PBE run on ordered Ta0.5Nb0.5SiC2 (P-42m) (remark: doubtful: it includes the strain energy of another functional's geometry) finished: formation energy referenced to the P-4m2 phases of NbSiC2 and TaSiC2 = -0.696 meV per atom